Computed values

We ran DFT-PBEsol on Zr2SrBaO6 (No. 38) (remark: doubtful) and found that its hole effective mass (harmonic mean over directions) is 1.312 m0. When W2ZrS6 (No. 164) is calculated with DFT-HSE06, the calculated band gap is 0.00 eV.